{"formula": "Cu₂O(100) with bridging OH at an areal density of 5.6/nm², standing in for copper's native oxide", "case": "reaction RuCp2 → C10H9Ru* + H* (by C-H scission, and then H2O leaves to the gas, taking the surface's OH with it; RuCp2 = bis(cyclopentadienyl)ruthenium), surface cell area 1.43 nm²", "xc": "optB88-vdW//r²SCAN+rVV10", "remark": "not checked against measurements", "reaction energy (from the separated reactants to the separated products) [eV]": -0.30}
{"formula": "monolayer WSe2", "case": "etch step F2(g) → 2 F (together on 1 Se) (F2 breaking its F-F bond), 1.51 nm² supercell", "xc": "rev-vdW-DF2//r²SCAN+rVV10", "remark": "not checked against measurements", "reaction energy (from the separated reactants to the product) [eV]": -1.98}
{"formula": "the reaction HCOOH* → HCOO* + H* on Mo(110) precovered with 5.3 Br per nm²", "case": "1.12 nm² cell", "xc": "RPBE//rev-vdW-DF2", "remark": "not checked against measurements; the layer rearranges into a higher form than its reference, and a lower one may exist", "reaction energy (each species adsorbed separately) [eV]": -1.21}
{"formula": "the reaction cod* → cyclo[CH2CH2CHCHCH2CHCHCH]* + H* on Al-terminated θ-CuAl2(001)", "case": "cod: 1,5-cyclooctadiene", "xc": "rev-vdW-DF2", "remark": "not checked against measurements", "reaction energy (each species adsorbed separately) [eV]": 0.14}
{"formula": "amorphous phase of Zn₂SiO₄", "case": "reaction Si-O + HF → Si-F + H-O of one molecule with one Si-O bond, at a representative 1.61 Å Si–O bond, with the attacked Si coordinated by 4 O, and the leaving O by 1 Si and 2 Zn at 130° and 139° to that bond", "xc": "PBE0-D3(BJ) on r²SCAN+rVV10 geometries", "remark": "the same calculation in r2SCAN+rVV10 missed its lab check on reaction energies; a learned potential made the glass; other bonds change too; the search is unsure in glasses with a metal; the molecule splits at another bond first; the attacked bond doesn't fully break", "reaction energy (from the free gas and the empty glass, negative if favourable) [eV]": -0.15}
{"formula": "the reaction CH3NH2* → CH2NH2* + H* on Sc/Si-terminated ScSi(010) (axes c < a < b)", "xc": "optB88-vdW//rev-vdW-DF2", "remark": "not checked against measurements; the program warned about an electronic state", "reaction energy (each species adsorbed separately) [eV]": 0.00}
{"formula": "CH₂CHCO + O → CHCHCO + OH reaction with all species adsorbed on Co(0001)", "xc": "r²SCAN+rVV10//rev-vdW-DF2", "remark": "not checked against measurements", "reaction energy (each species adsorbed separately) [eV]": 0.10}
{"formula": "surface reaction SiCl₂F* → SiCl₂* + F* on the Si-terminated PtSi(011) surface (axes b < a < c)", "xc": "optB88-vdW//rev-vdW-DF2", "remark": "not checked against measurements", "reaction energy (each species adsorbed separately) [eV]": -0.21}
{"formula": "OH-covered amorphous InGaZnO₄ (6.9 nm⁻²)", "case": "etch step *Ga + *OH + HF(g) + HF(g) → *Ga-F + HF(g) + H2O(g) (HF turning OH into H2O, with a second HF as the proton's relay, with its F going to Ga), 1.16 nm² supercell", "xc": "rev-vdW-DF2//r²SCAN+rVV10", "remark": "not checked against measurements; one patch of a glass that a learned potential made; the surface is metastable, as it has a lower form", "reaction energy (from the separated reactants to the separated products) [eV]": -0.36, "reaction energy (from the separated reactants to the separated products, at the best site found) [eV]": -0.35}
{"formula": "the reaction SiH3Br* → SiH3* + Br* on Si-terminated hexagonal MoSi2(10-11)", "xc": "rev-vdW-DF2", "remark": "not checked against measurements; the surface itself rearranges", "reaction energy (each species adsorbed separately) [eV]": -1.11}
{"formula": "the reaction CNH* → CN* + H* on Ru(0001)", "xc": "rev-vdW-DF2", "remark": "not checked against measurements", "reaction energy (each species adsorbed separately) [eV]": -0.20}
{"formula": "loss of one H atom from adsorbed CH₃CH to the Rh(211) surface, leaving CH₃C* and H*", "xc": "rev-vdW-DF2", "remark": "not checked against measurements", "reaction energy (each species adsorbed separately) [eV]": -0.59}
{"formula": "hydrogenated amorphous silicon carbonitride (SiCN:H) with 39% H (modelled as Si36N22C28H54)", "case": "reaction Si-H + H2S → Si-SH + H2 of one molecule with one Si-H bond, at one 1.49 Å bond picked as typical, with the attacked Si bonded to H at 1.49, N at 1.74, N at 1.75 and C at 1.88 Å, and the leaving H to 1 Si", "xc": "r²SCAN on r²SCAN+rVV10 geometries", "remark": "the same calculation in r2SCAN+rVV10 missed its lab check on reaction energies; the glass is a bond-switching model", "reaction energy (from the free gas and the empty glass, with the by-product removed to the gas, negative if favourable) [eV]": -0.14}
{"formula": "SiClF₃* → SiClF₂* + F* on the Si-terminated CoSi₂(111) surface", "xc": "r²SCAN+rVV10//rev-vdW-DF2", "remark": "not checked against measurements", "reaction energy (each species adsorbed separately) [eV]": -0.58}
{"formula": "amorphous HfO₂ with 6.7×10¹⁴ OH/cm²", "case": "reaction O-H* + Hf(MeCp)2Me2 → O-Hf(MeCp)Me2* + MeCpH (Hf(MeCp)2Me2 = dimethylbis(methylcyclopentadienyl)hafnium) at a full inhibitor layer of bis(dimethylamino)dimethylsilane (bound by SiMe2(NMe2)2 + H* → SiC4H12N* + C2H7N; 1.7 per nm²), less one molecule per cell,, surface cell area 1.19 nm²", "xc": "HSE06-D3(BJ)//r²SCAN+rVV10", "remark": "not checked against measurements; a surface atom is drawn up, over an unknown barrier; one patch of a glass that a learned potential made", "reaction energy (from the separated reactants to the adsorbed products) [eV]": -0.41, "reaction energy (from the separated reactants to the separated products) [eV]": 0.54}
{"formula": "the reaction N(CH3)2* + CH3OH* → HN(CH3)2* + CH3O* on W(110)", "xc": "RPBE//rev-vdW-DF2", "remark": "not checked against measurements", "reaction energy (each species adsorbed separately) [eV]": -0.72}